DFT results

[GGA-PBEsol] K2PbSnCl6 (space group R3): directionally averaged hole effective mass (harmonic mean) = 0.438 mₑ, arithmetic mean of the Voigt and Reuss shear moduli = 5.41 GPa, Young's modulus (Voigt–Reuss–Hill average) = 14.96 GPa, second-order elastic constant C11 = 30.65 GPa, second-order elastic constant C12 = 20.99 GPa
[MGGAC] monoclinic YBiS2Se (space group P2/m): electron effective mass = 0.36 mₑ
[r²SCAN] triclinic molybdenum tungsten oxide Mo3WO12 (space group P1) (remark: doubtful): electron effective mass = 1.01 mₑ
[GGA-PBEsol] HfTiSe4 (space group Pmn21): E_f = -1.03 eV atom⁻¹
[r²SCAN] rhombohedral niobium vanadium carbide Nb2V2C3 (space group R3m): E_f = -0.55 eV atom⁻¹
[r²SCAN] tetragonal lanthanum cobalt nickel phosphide LaCoNiP2 (space group I-4m2), -1% biaxial strain in the (001) plane (remark: doubtful: two programs disagree under PBEsol): cell length c = 11.28 Å
[rVV10] ZrWSe4 (space group P2/m) (remark: without LO-TO splitting): maximum zone-center phonon frequency (no LO-TO splitting) = 258 1/cm
[HSE06+BSE] trigonal scandium aluminum tungsten oxide ScAlWO6 (space group P312): lowest direct exciton binding energy = 0.580 eV, lowest optically allowed excitonic transition energy = 3.744 eV, refractive index at 589 nm including excitonic effects = 2.358
[r²SCAN] Zn3PI3 (space group Pm), -3.6% uniaxial strain along [100]: unit cell dimension a = 6.666 Å, cell parameter along the b axis = 4.159 Å, cell length c = 7.417 Å, density ρ = 4.908 g/cm^3, average nearest-neighbor distance ⟨d_NN⟩ = 2.460 Å, minimum distance from Zn to its nearest neighbors = 2.279 Å; vs expt.: unstrained Zn3PI3 (disordered defect zincblende, F-43m): density = 4.87 g/cm³
[r2SCAN+D3(BJ)-ATM] trigonal SrGeSeO6 (space group P312) (remark: doubtful): directionally averaged hole effective mass (harmonic mean) = 4.678 mₑ
[LDA (VWN)] tetragonal manganese nickel germanide Mn2NiGe (space group P4/mmm): net magnetization = 1.42 μ_B/atom
[GGA-PBEsol] tetragonal In5P2Sb3 (space group I-4m2): lowest zone-centre optic mode frequency (negative when imaginary) = 32.23 1/cm
[r²SCAN] Ti4N (space group Cmmm): D(E) averaged from about 0.2 eV below to about 0.2 eV above E_F = 0.584 states/eV per atom, polarization-averaged intraband plasma energy = 2.704 eV, ρ × λ (directional average) = 20.37 10⁻¹⁶ Ω m²
[GGA-PBEsol] L12 VRh3: D(E) averaged from about 0.2 eV below to about 0.2 eV above E_F = 0.589 states/eV per atom, mean Fermi velocity ⟨v_F⟩ = 4.853 10⁵ m/s, arithmetic mean of the Voigt and Reuss shear moduli = 178.5 GPa, Young's modulus (Voigt–Reuss–Hill average) = 443.7 GPa, second-order elastic constant C11 = 462.0 GPa, second-order elastic constant C12 = 200.5 GPa
[HISS+SOC] rhombohedral sodium lithium tin chloride NaLiSn2Cl6 (space group R3): computed minimum direct band gap = 5.006 eV, arithmetic mean of the Voigt and Reuss shear moduli = 4.53 GPa, Young's modulus (Voigt–Reuss–Hill average) = 11.72 GPa, second-order elastic constant C11 = 19.43 GPa, second-order elastic constant C12 = 11.06 GPa, second-order elastic constant C13 = 4.30 GPa
[GGA-PBEsol] tetragonal strontium manganese germanide SrMnGe (space group P4/nmm), -2% uniaxial strain along [001] (remark: without LO-TO splitting): maximum zone-center phonon frequency (no LO-TO splitting) = 279 1/cm
[GGA-PBEsol] wurtzite beryllium oxide (space group P6_3mc), +1% uniaxial strain along [1-100]: computed minimum direct band gap = 7.427 eV; vs expt.: unstrained BeO (P63mc): band gap = 10.6 eV
[GGA-PBEsol] MgScAlS4 (space group Imma): directionally averaged hole effective mass (harmonic mean) = 0.596 mₑ, arithmetic mean of the Voigt and Reuss shear moduli = 36.50 GPa, Young's modulus (Voigt–Reuss–Hill average) = 95.54 GPa, Hill-averaged Poisson ratio = 0.309, polycrystalline longitudinal sound velocity = 6.980 km/s
[r2SCAN+D3(BJ)] K3RbBeAs2 (space group R3m): computed bandgap energy = 1.37 eV
[SevenNet-l3i5 (machine-learned potential)] NbPtAl2 (space group P4/mmm), -1.5% uniaxial strain along [001]: total energy per atom referenced to zero strain = 0.517 meV per atom, uniaxial stress σ (positive in tension) = -0.667 GPa
[GGA-PBEsol] trigonal GaGeO3 (space group P-31m), -3.6% uniaxial strain along [11-20]: total energy per atom referenced to zero strain = 10.76 meV per atom, uniaxial stress σ (positive in tension) = -7.491 GPa
[HSE] tetragonal beryllium mercury sulfide BeHg3S4 (space group I-42m): computed bandgap energy = 1.39 eV
[GGA-PBEsol] HgZn2Sn2Te5 (space group Imm2): computed bandgap energy = 0.00 eV
[GGA-PBEsol] hexagonal rubidium dibromoiodide (space group P6_3/mmc), on the lattice of KIBr2: average ε_∞ = 3.061, isotropically averaged refractive index n(λ → ∞) = 1.750, optical anisotropy Δn (n_e − n_o) = 0.646
[GGA-PBEsol] D03 Ta3W: room-temperature resistivity = 9.0 μΩ·cm
[HSE] rhombohedral calcium platinum boride Ca2PtB (space group R3m) (remark: doubtful: it includes the strain energy of another functional's geometry): E_f = -0.42 eV atom⁻¹
[GGA-PBEsol] rhombohedral cesium silver yttrium chloride CsAg2YCl6 (space group R-3): volume per atom = 31.9 Å3/atom
[HSE] trigonal Sr-Mg-Cu-Ga compound SrMgCu2Ga2 (space group P-3m1): volume per atom = 20.0 Å3/atom
[LDA] cubic Rh-Co-Al compound RhCoAl2 (space group Fm-3m): E_f = -0.87 eV atom⁻¹
[GGA-PBEsol] tetragonal CuAuZnPbSe4 (space group I-4): computed bandgap energy = 0.00 eV
[LDA+SOC] trigonal CdAsP (space group P3m1) (remark: doubtful: it includes the strain energy of another functional's geometry): E_f = 0.12 eV atom⁻¹
[TASK] cubic cesium silver bismuth bromide, at 6 GPa: computed bandgap energy = 1.86 eV; vs expt.: Cs2AgBiBr6 (double perovskite, Fm-3m) at ambient pressure: band gap = 1.95 eV (single crystal, indirect)